| Formula | Case | Functional | Remark | (+3/+4) charge transition level above the VBM [eV] | (+3/+4) charge transition level below the CBM [eV] |
|---|---|---|---|---|---|
| rhombohedral bismuth(III) selenide | Ta interstitial | r²SCAN+rVV10 with HSE06 band edges | a lower state may be missing; spin-orbit coupling matters here, and is left out; less sure for a partly filled d or f shell; a charge may not be stable; this method missed its lab check | 0.66 | 0.15 |